Calculated properties

Within r2SCAN, the 12 Zn atoms in a-In–Ga–Zn–O with cation ratio In:Ga:Zn = 1:4:1 (defect-free, melt-quenched sample 8) (remark: not checked against measurements; a learned potential made the glass) is found to have a site-to-site standard deviation of the initial-state zinc 1s core-level shift of 0.28 eV, a most negative Zn 1s core-level binding-energy shift from the average (initial-state approximation) of -0.49 eV and a maximum initial-state Zn 1s CLS (site BE minus the atoms' mean BE) of 0.43 eV.